MS2 run on LaYTa2O8 [C2] (remark: doubtful: it includes the strain energy of another functional's geometry) finished: energy of mixing from YTaO4 and LaTaO4 in the C2/c structure = 12.06 meV/atom